r²SCAN+rVV10 run on α-quartz SiO2(10-10) with 7.6 vicinal silanols per nm², etch step (*O)3Si(OH) + H2O(g) + H2O(g) → (*O)2Si(OH)2 + *OH + H2O(g) (H2O breaking the Si-O back bond, with a second H2O as the proton's relay), 1.31 nm² cell (remark: not checked against measurements) finished: ΔE_ads of the co-adsorbed reactant pair (negative if favorable) = -1.33 eV, reaction energy ΔEr (free reactants → free products) = 1.67 eV, reaction energy from separated reactants to separated products at the most favorable site found = -0.13 eV, reaction energy from separated reactants to adsorbed products = 0.86 eV